Calculated properties

- amorphous In-Ga-Zn-O (In:Ga:Zn = 4:2:3), O atom (bonded to 2 In and 1 Ga; 3.88 Å from the defect) at an O vacancy holding one H (charge -1; as H on metal; the missing O was bonded to 1 In, 1 Ga and 1 Zn; nearest metals Ga at 1.4 Å, In at 1.8 Å, Zn at 2.2 Å, In at 3.2 Å and Zn at 3.3 Å): HSE06 on r2SCAN geometries (remark: such values missed their lab check; a learned potential made the glass; it may ionize in a larger cell; metals trap two of the electrons, and in HSE06 such forms are almost never as stable as charge +1; the sign means little, as η is near 1) C_Q(¹⁷O) -4.16 MHz
- bare CoSi2(111), ending in a Si-Co-Si trilayer, F atom (in F3S; bonded to S; one of 3 alike) of reacted SF6 (split into F3S (on Co) and 3 × F (on Si)), coverage 0.91 per nm²: r2SCAN+rVV10 (remark: other products may be lower) bond distance R(F–S) 1.57 Å, height above the topmost non-hydrogen atom of the adsorbate-free surface 2.8 Å
- intralayer interstitial C in free-standing monolayer MoTe2 (2H phase): HSE06 (remark: may be a broken-symmetry spin state; such sites, shapes and spins missed their lab check) spin magnetic moment per supercell, charge state -1 1 μB, spin magnetic moment per supercell, charge state -2 0.0 μB
- Heusler MgNi2In, (110) single crystal, in-plane transport perpendicular to [1-10], fully diffuse surface scattering (p = 0): r2SCAN + a Boltzmann size-effect model (remark: not checked against measurements; its bulk resistivity comes from a calculation that missed its lab check) ρ(295 K) of a square wire, w = h = 5 nm 22.0 micro-ohm cm, ρ(295 K) of a square wire, w = h = 10 nm 14.9 micro-ohm cm, ρ(295 K) of a square wire, w = h = 20 nm 10.8 micro-ohm cm
- AlN, gallium–hydrogen defect pair (Ga_Al–H_i), charge -1, atom: Al with 1 H at 1.75 Å and 4 N at 1.91 to 1.98 Å, 1.7 Å from the defect: PBEsol ΔSCF on r2SCAN geometries (remark: such values missed their lab check, which had only other elements) ΔEB(Al 2p) relative to the perfect crystal -0.72 eV
- InF3(01-12), reaction InH2* + F* + SiH4(g) → InH3* + SiH3F(g) at a top In atom (originally bonded to 6 F), 1.17 nm² cell: HSE06-D3(BJ)//r2SCAN+rVV10 (remark: not checked against measurements; a state may be metastable) ΔE_uptake of the ligand -0.10 eV
- OH-covered wurtzite ZnO(0001) with 5.6 bridging OH groups per nm², reaction O-ZnEt* + O3 → O-Zn(CH2CH2-OOOH)* (oxidant's insertion; following O-H* + ZnEt2 → O-ZnEt* + C2H6; the grafted Zn is bonded to one O and one OH of the surface), periodic surface cell, 1.08 nm²: transition-state theory on RPBE//r2SCAN+rVV10 (remark: not checked against measurements; a higher saddle may lie on the way; a spin crossing wasn't calculated; an electron probably moves on adsorption; its electronic state is in doubt; one determinant describes ozone poorly; the polar slab has an unscreened field; the surface has already gained unpaired spins) lg(k/s⁻¹), adsorbed state → TS, at 100 °C 6.4, lg(k/s⁻¹), adsorbed state → TS, at 200 °C 7.8, lg(k/s⁻¹), adsorbed state → TS, at 300 °C 8.8, lg(k/s⁻¹), adsorbed state → TS, at 400 °C 9.4
- CHCHCCH adsorbed on Ru(10-11): rev-vdW-DF2 shortest adsorbate-to-substrate C–Ru bond distance 2.02 Å, length of the longest C-H bond within the adsorbed species 1.13 Å, d(C–C) in the adsorbate 1.43 Å